Formula & Symmetry & Case & Theory & Remark & Result & measured \\
\hline
geikielite (TiMgO3) & - & (0001) slab, slab thickness = 13.9 Å & PBEsol & - & theoretical band gap 3.5 eV & bulk TiMgO3 (geikielite, R-3): band gap 3.7 eV \\
ordered Sc0.75Al0.25N & P-43m, cubic & neutral Al on the Sc site, calculated in a cell of 32 atoms & PBEsol & - & theoretical widest gap near the Fermi level 2.465 eV; theoretical gap between filled and empty levels 2.465 eV & - \\
Ge2BiSbTe5 & R3m, rhombohedral & neutral Ge vacancy (site 2 of 2), 36-atom supercell, referenced to the pure elements & LDA & doubtful: it includes the strain energy of another functional's geometry & defect formation energy 0.8 eV & - \\
Al2ZnO4 spinel & - & neutral Li interstitial, 28-atom supercell, referenced to the pure elements & LDA & - & defect formation energy 2.8 eV & - \\
monoclinic Co3Se4 & - & (001) slab, slab thickness = 10.6 Å & LDA & doubtful: it includes the strain energy of another functional's geometry & surface energy 1.5 J/m2 & - \\
wurtzite AlSb & P63mc & (11-20) surface, 4.4 Å film & MACE-MPA-0 (machine-learned potential) & - & surface energy 0.4 J/m2 & - \\
ordered In0.4Al0.6Sb & R3m, rhombohedral & (11-20) slab, slab thickness = 8.9 Å & PBEsol & - & ionization energy 4.8 eV & - \\
Ge7Si5 & P1 & - & LAK & - & theoretical widest gap near the Fermi level 1.126 eV; theoretical gap between filled and empty levels 1.126 eV & - \\
Cd6SSe5 & P3m1, trigonal & neutral S on the Se site (site 3 of 5), 36-atom supercell, referenced to the pure elements & PBE+D3 & doubtful: it includes the strain energy of another functional's geometry & defect formation energy -0.3 eV & - \\
BiSbSeTe2 & P2_1/m, monoclinic & two-dimensional (2D) nanosheet, 1L nanosheet & r2SCAN+rVV10 & - & ionization energy 5.3 eV & - \\
W6Nb & C2/m, monoclinic & - & PET-OMat-S (machine-learned potential) & - & energy of formation 0.0 eV/atom & - \\
Ta2Nb3N5 & P-6m2 & - & PBEsol & - & density of states within about 0.4 eV of the Fermi level 0.102 states/eV per atom & - \\